Compound, Space group, experimental value, Functional, Result
CrO3 (chromium trioxide), "Ama2, no. 40", "density 2.8 g/cm³, cohesive energy 1733.6 kJ/mol (standard enthalpy of atomisation at 298 K)", r²SCAN+rVV10, mass per unit volume 3.02 g/cm3; formation energy with respect to competing phases 43 meV per atom; cohesive energy Ec 4.73 eV atom⁻¹
Lu4Hf3N4S6, "Pm, no. 6", -, GGA-PBEsol, magnetization M 0.00 μ_B/atom
EuIn2, Imma, -, GGA-PBE, mass per unit volume 7.36 g/cm3; formation energy with respect to competing phases 33 meV per atom; cohesive energy Ec 2.66 eV atom⁻¹; density of states at the Fermi energy 0.69 per eV per atom
ScNb3O6, "P6_322, no. 182", -, r²SCAN, mass per unit volume 5.87 g/cm3; cohesive energy Ec 6.98 eV atom⁻¹